When an ordered monolayer of the thiol C6H6S (R-SH → RS* + H*, R = phenyl, H* on a surface anion) on bare monoclinic HfO2(-111) (2.29 molecules per nm², 1 per cell) is calculated with rev-vdW-DF2 (remark: this kind of calculation missed its lab check; such changes were mostly too negative), the ΔΦ (vacuum level shift, no band bending) is -0.74 eV.